{"compound": "Ga3B2P3Sb2", "space_group": "R3m", "system": "Al dopant on a Ga site (next to 3 P), 16.7% Al substitution", "method": "r2SCAN", "cell length a [Å]": 3.793, "lattice constant c [Å]": 47.26, "mean dopant–neighbour distance over the 3 closest atoms [Å]": 2.345, "relative change in mean atomic volume [%]": 0.239}